Computed values

Crystal	Space group	Case	Method	Remark	Electronic DOS in a window of about ±0.4 eV centered on the Fermi energy [states/eV per atom]
Al$_{4}$B$_{4}$N$_{7}$As	Pm	C on the N site (C$_\text{N}$) (site 2 of 7), 7.14% C doping	r2SCAN+rVV10	doubtful: the k-mesh, or the interpolation on it, may be too coarse	0.035